Simulation summary

r2SCAN+D3(BJ)-ATM predicts that a Ga$_\text{In}$ center (site 2 of 6) in trigonal In6 S1 Se5 in P3m1 (1 of 18 replaced) has a substitution energy of 0.05 eV. PBEsol predicts that In substituting for Mg in BaMgAl3 in I-4m2 (1 in 9) has a substitution energy of -0.49 eV. GAM gives Sn substituting for Al (site 6 of 7) in MoAl4 in Cm (1 in 24) (remark: doubtful: this method may have relaxed the cell to another structure than the given one) a substitution energy of 0.29 eV. rev-vdW-DF2 predicts that a Pd$_\text{Pb}$ center in rock-salt PbSe (1 of 16 replaced) (remark: doubtful: it includes the strain energy of another functional's geometry) has a substitution energy of 2.00 eV. PBEsol gives a S$_\text{Se}$ center in orthorhombic Hg3 Mg1 Se2 Te2 in Cmm2 (1 of 8 replaced) a substitution energy of -0.02 eV. MACE-MPA-0 (machine-learned potential) gives a Mo$_\text{P}$ center in orthorhombic Ag1 Cu2 P1 S4 in Pmn2$_1$ (1 of 4 replaced) a substitution energy of -0.33 eV. BEEF-vdW predicts that a Pb$_\text{Sb}$ center in monoclinic Sb2 Ta1 Zr5 in C2/c (1 of 8 replaced) (remark: doubtful: it includes the strain energy of another functional's geometry) has a substitution energy of 1.35 eV. r2SCAN predicts that a Pd$_\text{Cu}$ center in cubic Au1 Cu1 Ga1 Sc1 in F$\bar{4}$3m (1 of 8 replaced) has a substitution energy of -0.89 eV.